transition-state theory on optB88-vdW//r2SCAN+rVV10 predicts that the reaction [C5H7O2]* + Mo(MeCp)(CO)2(NO) → [C5H7O2]Mo(MeCp)(CO)(NO)* + CO (Mo(MeCp)(CO)2(NO) = dicarbonyl(methylcyclopentadienyl)(nitrosyl)molybdenum) at a full inhibitor layer of acetylacetone (enol) (bound by Hacac + OH* → C5H7O2* + H2O; 3.6 per nm²), less one molecule per cell, on amorphous Al2O3 surface bearing 7.2 OH groups per nm² (in-plane cell area 1.11 nm², pressure of the gas 10 Pa) (remark: not checked against measurements; an unconfirmed saddle; one patch of a glass that a learned potential made; the slab has a lower form; with estimated vibrations) has a log₁₀ of the net reaction rate per surface site (s⁻¹) at 150 °C, side reactions ignored of -22.8, a log₁₀ of the net reaction rate per surface site (s⁻¹) at 250 °C, side reactions ignored of -19.0 and a log₁₀ of the net reaction rate per surface site (s⁻¹) at 350 °C, side reactions ignored of -16.4. transition-state theory on optB88-vdW//r2SCAN+rVV10 predicts that the reaction Ru(tmm)(CO)3 → C7H5O3Ru* + H* (by C-H scission; Ru(tmm)(CO)3 = tricarbonyl(trimethylenemethane)ruthenium) at a full inhibitor layer of trimethylamine (bound by NMe3 → C3H8N* + ½ H2; 3.2 per nm²) on pristine Ru(0001) (in-plane cell area 1.57 nm², pressure of the gas 10 Pa) (remark: not checked against measurements; assumes that the H is carried off; with estimated vibrations) has a log₁₀ of the net reaction rate per surface site (s⁻¹) at 150 °C, side reactions ignored of -10.1, a log₁₀ of the net reaction rate per surface site (s⁻¹) at 250 °C, side reactions ignored of -8.5 and a log₁₀ of the net reaction rate per surface site (s⁻¹) at 350 °C, side reactions ignored of -7.3. transition-state theory on ωB97M-V//r2SCAN+rVV10 predicts that the reaction Mo(cht)(CO)3 → Mo(cht)(CO)2* + CO (Mo(cht)(CO)3 = tricarbonyl(cycloheptatriene)molybdenum) at a full inhibitor layer of acetic acid (bound by AcOH + OH* → C2H3O2* + H2O; 3.4 per nm²) on amorphous SiO2 with 4.1 OH per nm² (1.45 nm² cell, gas at 10 Pa) (remark: not checked against measurements; a spectator ligand has slipped on or left its metal; a structure isn't fully relaxed; from a constrained structure, not a true saddle; one patch of a glass that a learned potential made; the separated products may be too high; the slab has a lower form; with estimated vibrations) has a log₁₀ of the net reaction rate per surface site (s⁻¹) at 150 °C, side reactions ignored of -20.0, a log₁₀ of the net reaction rate per surface site (s⁻¹) at 250 °C, side reactions ignored of -16.4 and a log₁₀ of the net reaction rate per surface site (s⁻¹) at 350 °C, side reactions ignored of -14.0. transition-state theory on ωB97M-V//r2SCAN+rVV10 predicts that the reaction O-H* + HfCl4 → O-HfCl3* + HCl at a full inhibitor layer of butylamine (bound by BuNH2 + OH* → C4H10N* + H2O; 4.2 per nm²) on amorphous HfO2 surface bearing 6.7 OH groups per nm² (in-plane cell area 1.19 nm², pressure of the gas 10 Pa) (remark: not checked against measurements; from a constrained structure, not a true saddle; one patch of a glass that a learned potential made; the top may be a constrained point on the way into the layer; with estimated vibrations) has a log₁₀ of the net reaction rate per surface site (s⁻¹) at 150 °C, side reactions ignored of 3.2, a log₁₀ of the net reaction rate per surface site (s⁻¹) at 250 °C, side reactions ignored of 2.4 and a log₁₀ of the net reaction rate per surface site (s⁻¹) at 350 °C, side reactions ignored of 1.8.